We ran r2SCAN on an O atom (bonded to 1 In, 1 Ga and 1 Zn; 2.68 Å from the defect) at interstitial H (charge -1; as a hydroxyl; nearest metals Zn at 2.4 Å, In at 2.7 Å, Zn at 2.8 Å, In at 2.9 Å and In at 2.9 Å) in amorphous InGaZnO4 of low density (5.24 g/cm³) (remark: not checked against measurements; a learned potential made the glass; it may ionize in a larger cell; metals trap two of the electrons, and in HSE06 such forms are almost never as stable as charge +1; without the cell's charged background, about 0.2 eV higher per unit of positive charge; with the core hole its sign may differ) and found that its initial-state ΔBE(O 1s) vs. the O mean in the defect-free film is -0.24 eV and its initial-state contribution to the O 1s binding energy shift, referenced to the same atom with no defect present is -0.26 eV.
We ran r2SCAN+rVV10 on Si₂Cl₆ adsorbed on dehydrated a-SiO₂ with strained, exposed Si sites and a free OH density of 1.4 nm⁻² (adsorbed as the whole molecule, 0.69 per square nanometre) (remark: one small patch, and a learned potential made the glass; the surface is metastable, as it has a lower form; at best metastable, as a reacted form is lower in r2SCAN+rVV10) and found that its surface deformation energy is 0.01 eV, its E_def(adsorbate) is 0.06 eV, its interaction energy between the distorted adsorbate and distorted surface is -0.82 eV and its non-local dispersion part of the adsorption energy is -0.57 eV.
When N₂H₄ adsorbed on Ru(0001) with an Cl precoverage of 6.9 nm⁻² (surface cell area 1.02 nm²) is calculated with optB88-vdW//rev-vdW-DF2 (remark: the same calculation in rev-vdW-DF2 missed its lab check on clean surfaces), the adsorption energy (negative values indicate binding) is -1.76 eV and the coverage-induced change in adsorption energy from the clean surface (positive if weaker) is -0.09 eV.
We ran LDA on r2SCAN+rVV10 geometries on a free-standing (101) film of 5 cation layers cut from polar orthorhombic (Pca21) HfO2 (polar axis c, bare) (remark: not checked against measurements; it may have no barrier to the lower form; only metastable) and found that its difference in vacuum energy level, positively poled face minus negatively poled face is -1.09 eV.